Mo(CH₂CHCH₂)(CO)₂ on Mo(321)
functional: optB88-vdW//rev-vdW-DF2
remark: the same calculation in rev-vdW-DF2 missed its lab check
formation energy relative to Mo(s), CH₄(g), H₂O(g) and H₂(g): 2.31 eV

CHC adsorbed on Ru(0001) with an O precoverage of 9.8 nm⁻², 1.02 nm² cell
functional: optB88-vdW//rev-vdW-DF2
remark: the same calculation in rev-vdW-DF2 missed its lab check on clean surfaces
formation energy referenced to gas-phase CH₄ and H₂: 3.27 eV
shift in adsorption energy vs. the clean surface (positive if weaker): 1.31 eV